Compound & Space group & System & Theory & Result & observed \\
\hline
TiPt8 & I4/mmm & (211) surface & DFT-r2SCAN & WF 5.0 eV & - \\
Sc3VO6 & R-3 & - & derived from displacements and Berry phases for the dielectric response (r²SCAN+U) & mean polar phonon frequency 376 1/cm & - \\
ilmenite-type LiNbO3 & R-3 & - & Boltzmann equation in r²SCAN & wave-like tunneling fraction of the lattice thermal conductivity at room temperature from the Boltzmann transport equation with r2SCAN 19.15 %; anisotropy factor κ$_{lat}$(max)/κ$_{lat}$(min) at room temperature from the BTE with the r2SCAN meta-GGA 1.36; κ$_{lat}$ along the lowest-conductivity axis (T = 300 K, BTE, r²SCAN) 2.36 W/m-K; mean phonon Γ/ω at room temperature (r2SCAN BTE) 7.40 %; r²SCAN-calculated mean κ$_{ph}$ at room temperature 2.92 W/m-K & LiNbO3 (R3c): thermal conductivity = 4.6 W/(m K) \\
LaCCl & C2/m & - & HSE06 with spin-orbit coupling & HSE06 band gap reduction due to spin-orbit coupling 0.00 eV & - \\
cubic ZnCu$_{2}$Zr$_{3}$ & Fd$\bar{3}$m & - & DFT-r2SCAN & calculated energy gap 0.0 eV & - \\
orthorhombic CaSrSi & Pnma & - & optB86b-vdW & heat of formation -0.5 eV per atom & - \\
CaAu2O4 & I41/a & - & Slack's formula on r²SCAN's elastic constants & phonon thermal conductivity at room temperature (Slack model) 3.76 W/m-K & - \\
rhombohedral TaY$_{6}$O$_{12}$ & R$\bar{3}$ & - & r²SCAN+rVV10 & cell volume per atom 13 A^3/atom & - \\